Computed values

polar Pca2₁ phase of Hf0.5Zr0.5O2 with 3.12 cat.% Sr and compensating vacancies on 1.56% of O sites, (001) film at +2% biaxial strain, one quasi-random Zr16Hf15SrO63 cell, uniform polarization reversal through the tetragonal structure / LDA (remark: not checked against measurements; the tetragonal structure is no minimum here, so the path may pass by others) / switching barrier Eb 53.0 meV per formula unit / energy difference between the reversed and initial states at fixed dopant positions 21.2 meV per formula unit / c-axis spontaneous polarization, half the polarization change on switching 45.7 μC/cm2
Ca-Hf co-doped wurtzite AlN with 8.33% Ca and 8.33% Hf on the cation sites, (0001) film at -2% biaxial strain, one quasi-random Al40Ca4Hf4N48 cell, lowest unconstrained path found for polarization reversal in 48 formula units / HSE06 on r2SCAN+rVV10 geometries (remark: not checked against measurements) / switching barrier Eb 76.2 meV per formula unit